Simulation summary

| compound | symmetry | method | result | measured |
|---|---|---|---|---|
| Zn2In2N3 | P-3m1 | DFT (r2SCAN) | volume 15.4 Å³ per atom | - |
| CsHf2V3O12 | P2_13 | DFT (r2SCAN) | volume 17.2 Å³ per atom | - |
| otavite (CdCO3) | - | DFT (r2SCAN) | enthalpy of formation -1.51 eV/atom | formation enthalpy -750.6 kJ/mol (otavite, 298 K) |
| W2NiRu | Cmcm | DFT (r2SCAN) | mass density 15.77 g/cm³; E_compound − E_competing phases 79 meV/atom; E_coh 6.68 eV/atom; DOS at EF 0.70 per eV per atom | - |
| hcp Ru | - | DFT (r2SCAN) | net magnetic moment μ 0.00 μB/atom | - |
| Ga2SbP | I-42d | r2SCAN+rVV10 | shear modulus μ 45 GPa; modulus of elasticity in tension 111 GPa | - |
| Lu7ScHf6N14 | R-3 | DFT (PBEsol) | intrinsic resistivity at 300 K 10.9 uOhm cm | - |
| Co2Rh | C2/m | DFT (r2SCAN) | incompressibility 211 GPa | - |